[DFT-PBE] L10 MnGa (P4/mmm), at 6 GPa (remark: without LO-TO splitting): highest optical phonon frequency at Γ = 280 cm⁻¹
[MACE-MPA-0 (machine-learned potential)] Co₆PbSb (P4/mmm) (remark: without LO-TO splitting): highest optical phonon frequency at Γ = 200 cm⁻¹
[PET-OMat-S (machine-learned potential)] Zn₂AsBr (R3m), shear strain of +1.5% between the [0001] and [11̄00] directions (remark: doubtful: it relaxed to a cell whose proportions differ from the given one's by over 8%; without LO-TO splitting): highest optical phonon frequency at Γ = 255 cm⁻¹
[DFT-PBEsol] ScBCO, sheet (remark: without LO-TO splitting): highest optical phonon frequency at Γ = 728 cm⁻¹